DFT results

Formula & Case & Theory & Remark & Initial-state O 1s binding-energy shift (relative to its element's mean in the defect-free film) [eV] & Initial-state O 1s binding-energy shift (relative to the same atom without the defect) [eV] \\
\hline
amorphous indium zinc oxide with an atomic In:Zn ratio of 1:3 & O atom (bonded to 1 In and 3 Zn; 2.73 Å from the defect) at two interstitial H from a split H2 (charge 0; as one H on metal and a hydroxyl; the metals nearest to either H are Zn at 1.6 Å, Zn at 1.7 Å, Zn at 2.5 Å, Zn at 2.5 Å and In at 2.7 Å) & r²SCAN & not checked against measurements; a learned potential made the glass; includes a lasting rearrangement of the glass; with the core hole its sign may differ & 0.12 & 0.00 \\